HfPt2Ga (P63/mmc), +1.5% biaxial strain in the (11-20) plane by PET-OMAD-S (machine-learned potential) → lowest q = 0 optical phonon frequency ν_opt (minus sign if imaginary) 57.52 cm-1
KSeO2F (P21/m), -0.8% uniaxial strain along [100] by MACE-MPA-0 (machine-learned potential) → volume per atom 20.7 Å³ per atom
Ba3SrCd2S6 (Cm) by r2SCAN meta-GGA (remark: without LO-TO splitting) → highest phonon wavenumber at q = 0 (without LO–TO splitting) 273 cm-1
orthorhombic Mg2In2I3BrCl2 (Fmmm) by MACE-MPA-0 (machine-learned potential) → formation enthalpy -1.15 eV per atom
In3Ga2AsSb4 (R3m), -2.25% uniaxial strain along [0001] by DFT (PBEsol) → energy relative to the unstrained structure 3.876 meV per atom, applied uniaxial stress (σ > 0 for tension) -1.778 GPa
Pd2AgZn6 (P-62m) by r2SCAN meta-GGA → volume per atom 14.6 Å³ per atom
BeCd2S3 (P3m1) by DFT (PBEsol) → calculated smallest direct gap 1.415 eV
orthorhombic yttrium scandium gallium nitride (Y2Sc2GaN5) (Immm) by DFT (PBEsol) → average electron effective mass 0.29 m₀